A Ga atom (bonded to 5 O; 4.00 Å from the defect) at an O vacancy (charge 0; the missing O was bonded to 2 In and 2 Zn; nearest metals Zn at 1.6 Å, Zn at 1.7 Å, In at 1.9 Å, In at 2.6 Å and Ga at 3.4 Å) in amorphous In-Ga-Zn oxide (In:Ga:Zn = 2:1:2) was studied in LAK on r²SCAN geometries (remark: such values missed their lab check; a learned potential made the glass; the sign means little, as η is near 1), where its C_Q (e²qQ/h) of ⁷¹Ga equals -8.9 MHz.

Within DFT (r2SCAN), a Ga atom (bonded to 5 O; 3.65 Å from the defect) at an O vacancy (charge +2; the missing O was bonded to 1 In, 2 Ga and 1 Zn; nearest metals Ga at 2.1 Å, In at 2.2 Å, Ga at 2.3 Å, Zn at 2.4 Å and Ga at 3.6 Å) in melt-quenched amorphous InGaZnO4 (quench rate 270 K/ps) (remark: such values missed their lab check; a learned potential made the glass) is found to have a C_Q (e²qQ/h) of ⁷¹Ga of -13.0 MHz and an asymmetry parameter η of the electric field gradient tensor of 0.39.

Within DFT (r2SCAN), a Ga atom (bonded to 4 O; 3.23 Å from the defect) at an O vacancy holding two H (charge +2; as one H on metal and a hydroxyl; the missing O was bonded to 3 Ga; nearest metals Ga at 1.6 Å, Ga at 2.0 Å, Ga at 2.3 Å, Zn at 3.1 Å and Ga at 3.2 Å) in amorphous Ga-Zn mixed oxide with a molar Ga-to-Zn ratio of 2:1 (remark: such values missed their lab check; a learned potential made the glass) is found to have a C_Q (e²qQ/h) of ⁷¹Ga of 16.2 MHz and an asymmetry parameter η of the electric field gradient tensor of 0.33.

A Ga atom (bonded to 4 O; 3.14 Å from the defect) at an O vacancy holding two H (charge 0; as two H on metals; the missing O was bonded to 1 In, 1 Ga and 2 Zn; nearest metals Zn at 1.7 Å, Ga at 1.9 Å, Zn at 2.3 Å, In at 2.4 Å and Zn at 3.5 Å) in non-crystalline In–Ga–Zn oxide with [In]:[Ga]:[Zn] = 1:3:2 was studied in HSE06 on r²SCAN geometries (remark: such values missed their lab check; a learned potential made the glass), where its C_Q (e²qQ/h) of ⁷¹Ga equals 17.7 MHz.

Within HSE06 on r²SCAN geometries, a Ga atom (bonded to 6 O; 3.71 Å from the defect) at an O vacancy holding one H (charge -1; as H on metal; the missing O was bonded to 2 In and 1 Ga; nearest metals Ga at 1.5 Å, In at 2.0 Å, In at 2.4 Å, Ga at 3.0 Å and Ga at 3.4 Å) in amorphous In-Ga mixed oxide with a molar In-to-Ga ratio of 1:2 (remark: such values missed their lab check; a learned potential made the glass; metals trap two of the electrons, and in HSE06 such forms are almost never as stable as charge +1) is found to have a C_Q (e²qQ/h) of ⁷¹Ga of -20.5 MHz.

A Ga atom (bonded to 4 O at 1.89 Å) in non-crystalline In–Ga–Zn oxide with [In]:[Ga]:[Zn] = 2:3:1 (pristine structure from quench run 1) was studied in HSE06 on r²SCAN geometries (remark: such values missed their lab check; a learned potential made the glass), where its C_Q (e²qQ/h) of ⁷¹Ga equals -21.5 MHz.

Within HSE06 on r²SCAN geometries, a Ga atom (bonded to 4 O at 1.82 to 1.96 Å) in amorphous In-Ga mixed oxide with a molar In-to-Ga ratio of 1:1 (pristine structure from quench run 1) (remark: such values missed their lab check; a learned potential made the glass) is found to have a C_Q (e²qQ/h) of ⁷¹Ga of 24.8 MHz.

Within LAK on r²SCAN geometries, a Ga atom (bonded to 4 O at 1.81 to 1.90 Å) (the higher in coupling of 2 such) in amorphous In-Ga-Zn oxide (In:Ga:Zn = 2:2:1) (defect-free, quenched sample 1) (remark: such values missed their lab check; a learned potential made the glass) is found to have a C_Q (e²qQ/h) of ⁷¹Ga of 16.8 MHz.

A Ga atom (bonded to 5 O at 1.89 to 2.08 Å) in non-crystalline In–Ga–Zn oxide with [In]:[Ga]:[Zn] = 1:1:2 (pristine structure from quench run 2) was studied in LAK on r²SCAN geometries (remark: such values missed their lab check; a learned potential made the glass), where its C_Q (e²qQ/h) of ⁷¹Ga equals -11.3 MHz.

Within LAK on r²SCAN geometries, a Ga atom (neighbours O at 1.82, 1.87, 2.06 and 2.34 Å; H at 1.55 Å; nearest metal Ga at 2.87 Å; 1.55 Å from the defect) at an O vacancy holding two H (charge 0; as two H on metals; the missing O was bonded to 1 In and 2 Ga; nearest metals Ga at 1.9 Å, Ga at 2.0 Å, In at 2.3 Å, In at 3.2 Å and Ga at 3.2 Å) in amorphous In-Ga mixed oxide with a molar In-to-Ga ratio of 3:1 (remark: such values missed their lab check; a learned potential made the glass; the sign means little, as η is near 1) is found to have a C_Q (e²qQ/h) of ⁷¹Ga of -34.3 MHz and an asymmetry parameter η of the electric field gradient tensor of 0.93.

A Ga atom (bonded to 4 O; 3.58 Å from the defect) at interstitial H (charge -1; as H on metal; nearest metals In at 1.8 Å, In at 2.0 Å, Zn at 3.0 Å, Zn at 3.0 Å and Zn at 3.2 Å) in amorphous In-Ga-Zn oxide (In:Ga:Zn = 1:1:4) was studied in DFT (r2SCAN) (remark: such values missed their lab check; a learned potential made the glass; usually not the lowest form at this charge; includes a lasting rearrangement of the glass), where its C_Q (e²qQ/h) of ⁷¹Ga equals -11.2 MHz and its asymmetry parameter η of the electric field gradient tensor equals 0.60.

A Ga atom (bonded to 4 O; 2.90 Å from the defect) at interstitial H (charge +1; as a hydroxyl; nearest metals In at 2.7 Å, Ga at 2.9 Å, In at 2.9 Å, Ga at 3.2 Å and Ga at 3.3 Å) in amorphous In-Ga-Zn oxide (In:Ga:Zn = 1:2:1) was studied in DFT (r2SCAN) (remark: such values missed their lab check; a learned potential made the glass; includes a lasting rearrangement of the glass; the sign means little, as η is near 1), where its C_Q (e²qQ/h) of ⁷¹Ga equals 8.7 MHz and its asymmetry parameter η of the electric field gradient tensor equals 0.95.